First-principles data

| Formula | Space group | System | Method | Result |
|---|---|---|---|---|
| Hf2SiGeO8 | I-4m2 | 1 + 1 superlattice | DFT-HSE06 | theoretical VBM–CBM gap 7.0 eV |
| PdRhAl4 | P4/mmm | 1 + 1 superlattice | DFT-PBEsol | density of states N(E) averaged over approximately EF ± 0.4 eV 0.449 states/eV per atom |